Simulation summary

- cubic Al$_{8}$SbAs$_{7}$ in F$\bar{4}$3m, point defect Au$_{Al}$, site 16e of an ordered alloy, neighbours 3×As and 1×Sb, ⟨d⟩ = 2.49 Å: HSE minimum Au–As interatomic distance in charge state -2 2.49 Å, magnitude of the Au displacement from its lattice site for defect charge -2 0.39 Å